DFT results

scalar-relativistic r2SCAN gives an isolated neutral Ni–Au atom pair (lowest electronic state found, spin-unrestricted) an expectation value of S² (0.8 Å apart) of 0.77, an expectation value of S² (0.9 Å apart) of 0.77, an expectation value of S² (1 Å apart) of 0.78, an expectation value of S² (1.1 Å apart) of 0.81, an expectation value of S² (1.2 Å apart) of 0.83 and an expectation value of S² (1.3 Å apart) of 0.78.